DFT results

PBEsol with a finer k-mesh on r2SCAN+rVV10 geometries predicts that (001)-oriented polar orthorhombic Hf0.5Zr0.5O2 (space group Pca2_1) between short-circuited titanium-terminated TiN(111) electrodes (ordered alloy slab spanning 8 cation planes, NaCl-structure TiN constrained to the film's in-plane lattice, one domain, abrupt interfaces, 1/2 extra hydrogen per outermost cation at the top interface, P referenced to cubic fluorite and pointing away from that interface) (remark: the same calculation in HSE06 missed its lab check; the film became distorted at an interface) has a Schottky barrier for electrons Φ_Bn (P away from the contact) of 0.86 eV, an electron barrier height for polarization directed toward the interface of 0.33 eV, a φ_Bp at the interface where P points from the electrode into the film of 3.16 eV and a hole barrier Φ_h at the interface with positive bound polarization charge of 3.68 eV.